γ-indium monoselenide (space group R3m, #160), Ni interstitial; r²SCAN+rVV10 with HSE06 band edges (remark: a lower state may be missing); ZPL of the conduction-band-to-defect transition (initial charge state +1): 0.81 eV; Franck–Condon relaxation energy on electron trapping by the +1 charge state: 0.13 eV; spectral width of the emission at T = 300 K (e⁻ capture, initial q = +1): 0.19 eV
α-cristobalite SiO2(101) with 4.9 single silanols per nm², after adding 2.5 HCl per nm², one impact of a neutral 25 eV Ar atom, incident along the normal, aimed at a point 0.1 Å from the highest Si atom, on a line that passes 1.16 Å from H 0.5 Å above the top and 0.81 Å from O 0.1 Å below the top, slab at 0 K, depths below the host's highest atom, negative above it; r²SCAN molecular dynamics (remark: one trajectory, not a mean); projectile depth position (t = 34.6 fs): -0.60 Å; projectile depth position (t = 44.6 fs): -0.07 Å; projectile depth position (t = 97.8 fs): 0.02 Å; projectile depth position (t = 158 fs): -0.89 Å; projectile depth position (t = 242.2 fs): -2.59 Å; projectile depth position (t = 305.1 fs): -3.88 Å
an extra Rh atom in amorphous Nb2O5, charge 0, mean over cells' lowest sites; r²SCAN+rVV10 on r²SCAN geometries (remark: not checked against measurements; a learned potential made the glass; an electronic state is unsure; the glass settled further in some cells); solution energy with bulk rhodium as the reference state: 1.68 eV; solution energy relative to a free rhodium atom: -4.11 eV
the reaction AlClI* → AlCl* + I* on Al/Cu-terminated η2-CuAl(001) (axes b < c < a); r²SCAN+rVV10//rev-vdW-DF2 (remark: this method puts whole depositions too far uphill); ΔE of reaction with adsorbates at infinite separation: 0.11 eV
H$_2$O$_2$* → 2 OH* on Rh(111) with 1.9 EtCp/nm² preadsorbed, surface cell area 1.57 nm²; optB88-vdW//rev-vdW-DF2 (remark: not checked against measurements); ΔE of reaction with adsorbates at infinite separation: -2.87 eV
CH$_3$CHCH$_2$* → CH$_2$CHCH$_2$* + H* on Ir(211) already carrying 7.3 × 10¹⁴ CO/cm², surface cell area 1.09 nm²; rev-vdW-DF2 (remark: this method missed its lab check on clean surfaces' barriers; the layer has a lower arrangement that the search missed; the barrier may be too high, as the path starts above the reactants' lowest state; the layer rearranges into a higher form than its reference, and a lower one may exist); transition-state destabilisation relative to the clean surface, both energies referenced to the gas (positive = less stable): 0.79 eV
a-In–Ga–Zn–O with cation ratio In:Ga:Zn = 1:1:2, O atom (bonded to 1 In, 2 Ga and 1 Zn; 3.21 Å from the defect) at an O vacancy (charge 0; the missing O was bonded to 1 In and 2 Zn; nearest metals Zn at 1.6 Å, Zn at 1.6 Å, In at 2.1 Å, Zn at 2.8 Å and In at 3.0 Å); r²SCAN (remark: not checked against measurements; a learned potential made the glass; with the core hole its sign may differ); ΔE$_B$(O 1s, initial state) with respect to the pristine-film O average: 0.02 eV; O 1s binding energy shift without final-state effects, relative to the same atom in the absence of the defect: -0.12 eV
aqueous [Ce(C6H4O2)2(OH)(H2O)]²⁻, roughly trigonal prismatic, doublet, ligand bound by 4 phenolic O; ligand, in any protonation state: catecholate; B3LYP-D4/C-PCM with no outer waters; largest harmonic wavenumber: 3824 cm^-1
amorphous oxide of In and Ga in the atomic ratio 1:1, O atom (bonded to 3 Ga at 1.87 to 2.01 Å), pristine, quenched model 7; HSE06 on r²SCAN geometries (remark: such values missed their lab check; a learned potential made the glass); C_Q(¹⁷O): 5.16 MHz
amorphous In-Ga-Zn oxide (In:Ga:Zn = 3:2:1), Ga atom (bonded to 4 O at 1.82 to 1.87 Å) (the lower in coupling of 2 such), defect-free, quenched sample 4; r²SCAN (remark: such values missed their lab check; a learned potential made the glass); quadrupole interaction constant C_Q of the ⁷¹Ga nucleus: -10.8 MHz; EFG asymmetry parameter η: 0.65
pre-reactive complex for the protonolysis reaction MoCl$_4$ + CH$_3$SH → Mo(CH$_3$S)Cl$_3$ + HCl in the gas phase, on the triplet surface; PBE0-D3(BJ)//ωB97X-D3(BJ) (remark: not checked against measurements); H$_{rel}$ (298 K, separated reactants as zero): -76.2 kJ mol⁻¹
β-silicon nitride, Mg–C defect pair (Mg$_{Si}$–C$_{N}$), charge 0, spin 1/2, on the N site with 3 Si at a mean 1.73 Å, about C1 symmetry, nucleus: N with 3 Si at 1.71 to 1.72 Å, 2.56 Å from the atom with the most spin; r²SCAN on HSE06 geometries; quadrupolar coupling constant C$_Q$ for nitrogen-14: -1.80 MHz; ∫(ρ↑ − ρ↓) dV over the atom's Voronoi cell: 0.046 electrons